r2SCAN gives MnO3Tm (P6_3cm) (remark: 4f moments left out; the magnetic order is undecided) a largest site-resolved magnetic moment of 3.16 μ_B, a μ0M of 0.26 T and an energy by which FM order is favored over the best competing order of -55 meV per magnetic atom.